Calculated properties

We ran optB88-vdW//rev-vdW-DF2 on the elementary step SiH* → H* + Si* on F/Ru(0001) (F precoverage 11.8 nm⁻²) (1.02 nm² cell) (remark: the same calculation in rev-vdW-DF2 missed its lab check on clean surfaces' barriers; only an estimate, as no saddle converged) and found that its reverse activation energy relative to the separately adsorbed products is 0.35 eV and its transition-state destabilisation relative to the clean surface, both energies referenced to the gas (positive = less stable) is 1.81 eV.

We ran r2SCAN+rVV10//rev-vdW-DF2 on the reaction HI* → H* + I* on W(110) (remark: not checked against measurements) and found that its ΔrE for separately adsorbed species is -2.66 eV.

When the mean line of the regular Si atoms inside the Si in a stack of SiO₂ film on the Si(110) substrate in model 2 is calculated with PBEsol on HSE06 geometries (remark: one small model of the interface; the frozen core made Si's shifts 12% too large in test molecules), the standard deviation of per-atom Si 2p shifts in the initial-state approximation is 0.09 eV.

We ran r2SCAN with semicore states on an O atom (bonded to 3 In and 1 Ga at 2.00 to 2.23 Å) in amorphous In-Ga oxide (In:Ga = 1:2) (defect-free, quenched sample 2) (remark: such values missed their lab check; a learned potential made the glass) and found that its ¹⁷O quadrupolar coupling constant C_Q is 1.66 MHz.

We ran B2GP-PLYP-D3(BJ)//ωB97X-D3(BJ) on gaseous MnI(CO)4 (name: tetracarbonyliodomanganese) (remark: not checked against measurements; the double hybrid and the other functionals disagree) and found that its vertical ionization potential is 9.35 eV.

When a C atom (bonded to H, 2 C and Ru; one of 4 alike) of intact adsorbed tricarbonyl(1,3-cyclohexadiene)ruthenium on (110) surface of molybdenum with a 2×1 superstructure of oxygen in threefold hollows at half-monolayer coverage (coverage 0.89 per nm²) is calculated with r2SCAN ΔSCF on r2SCAN+rVV10 geometries (remark: its lab check passed, but had no case like this; at best metastable, as a reacted form is lower), the binding energy Eb of the carbon 1s level with respect to the Fermi energy after calibration to one experimental line is 284.50 eV.

When the reaction [CHO2]* + Ru(tmm)(CO)3 → [CHO2]Ru(tmm)(CO)2* + CO (Ru(tmm)(CO)3 = tricarbonyl(trimethylenemethane)ruthenium) at a full inhibitor layer of HCOOH (bound by HCOOH + OH* → CHO2* + H2O; 4.1 per nm²), less one molecule per cell, on a-SiO₂ slab with 4.1 surface OH per nm² (1.45 nm² cell, gas at 10 Pa) is calculated with transition-state theory on ωB97M-V//r2SCAN+rVV10 (remark: not checked against measurements; an unconfirmed saddle; one patch of a glass that a learned potential made; the slab has a lower form; with estimated vibrations), the lg(r_net / s⁻¹) per site, competing pathways excluded, T = 150 °C is -14.2, the lg(r_net / s⁻¹) per site, competing pathways excluded, T = 250 °C is -11.8 and the lg(r_net / s⁻¹) per site, competing pathways excluded, T = 350 °C is -10.2.

When rock-salt Al₀.₆₇Sc₀.₃₃N with 12.5% Ti substitution and 4.17% compensating cation vacancies (both per cation site) (stress-free, one quasi-random Al24Sc16Ti6N48 cell) is calculated with HSE06 on r2SCAN+rVV10 geometries (remark: this method missed its lab check), the computed electronic band gap (counting any defect levels) is 1.19 eV.

When an O atom (bonded to C, and to Rh of the surface; one of 3 alike) of intact adsorbed dicobalt hexacarbonyl tert-butylacetylene on bare Rh(111) (coverage 1.01 per nm²) is calculated with r2SCAN ΔSCF on r2SCAN+rVV10 geometries (remark: its lab check passed, but had no case like this; at best metastable, as a reacted form is lower), the binding energy Eb of the oxygen 1s level with respect to the Fermi energy after calibration to one experimental line is 530.78 eV.

When adsorbed Ru(CH₃)Cl(CO)₃ on Al-terminated RuAl(100) is calculated with RPBE//rev-vdW-DF2 (remark: the same calculation in rev-vdW-DF2 missed its lab check; some starts fell apart, so it may be short-lived), the formation energy relative to Ru(s), CH₄(g), H₂O(g), HCl(g) and H₂(g) is 5.17 eV.

When bond cleavage in SiH₂Cl₂* yielding SiHCl₂* and H* on the Ni/Si-terminated (111) facet of NiSi decorated with Si adatoms at 2.6 nm⁻² (1.16 nm² cell) is calculated with optB88-vdW//rev-vdW-DF2 (remark: the same calculation in rev-vdW-DF2 missed its lab check on clean surfaces' barriers; it binds differently on the clean surface), the transition-state destabilisation relative to the clean surface, both energies referenced to the gas (positive = less stable) is 0.13 eV.

When an O vacancy adjacent to an O vacancy in sapphire (alumina) (charge +1, spin 1/2, about Ci symmetry, nucleus: Al with 5 O at 1.84 to 1.95 Å, with the most spin, mean of 2 alike) is calculated with PBEsol on HSE06 geometries, the ²⁷Al quadrupolar coupling constant is 6.63 MHz and the spin density integrated over the atom's Voronoi cell is 0.154 electrons.